Mo3Si (trimolybdenum silicide) (space group Pm-3n, #223), interstitial H atom, most stable site, H next to 4 Mo; r²SCAN; q_Bader(H): -0.48 e; H Bader volume: 3.2 Å^3
ZrB2 (zirconium diboride) (space group P6/mmm, #191), H(i) migration, at the highest saddle for diffusion within the (001) plane, H next to 2 B; r²SCAN; q_Bader(H): -0.70 e; H Bader volume: 3.8 Å^3
hydrogen substituting for oxygen (H_O) in a-InGaZnO4 at a low density of 4.75 g/cm³, charge 0, with H bonded to In at 1.84 Å, Zn at 1.85 Å, and 2.60 Å from the nearest O; r²SCAN (remark: a learned potential made the glass); QB(H): -0.44 e
H-occupied O vacancy in amorphous Ga-Zn oxide with Ga:Zn = 5:1, charge 0, with H bonded to Zn at 1.73 Å, Ga at 1.81 Å, and 2.55 Å from the nearest O; r²SCAN (remark: a learned potential made the glass); QB(H): -0.40 e